GeSe glass, reaction Ge-Ge + H2 → Ge-H + H-Ge of one molecule with one Ge-Ge bond, at one 2.52 Å bond picked as typical, with the attacked Ge bonded to 4 Ge, and the leaving Ge to 2 Se and 2 Ge at angles of 85°, 114° and 120° to the bond | r2SCAN+rVV10 (remark: a learned potential made the glass; other bonds change too; the highest of 3 saddles) | zero-point correction to ETS, with the free gas and the empty glass as reference 0.08 eV
amorphous In-Ga-Zn oxide (In:Ga:Zn = 1:4:1), O atom (bonded to 1 In and 2 Ga; 2.72 Å from the defect) at an O vacancy holding one H (charge -1; as H on metal; the missing O was bonded to 1 In, 1 Ga and 1 Zn; nearest metals Zn at 2.2 Å, Ga at 2.2 Å, In at 2.5 Å, Ga at 2.8 Å and Zn at 3.1 Å) | r2SCAN meta-GGA (remark: not checked against measurements; a learned potential made the glass; it may ionize in a larger cell; metals trap two of the electrons, and in HSE06 such forms are almost never as stable as charge +1; without the cell's charged background, about 0.2 eV higher per unit of positive charge; with the core hole its sign may differ) | O 1s XPS binding energy shift (initial-state approximation) referenced to the mean of all O sites in the defect-free film 0.03 eV | initial-state oxygen 1s core-electron binding energy minus that of the same atom without the defect -0.11 eV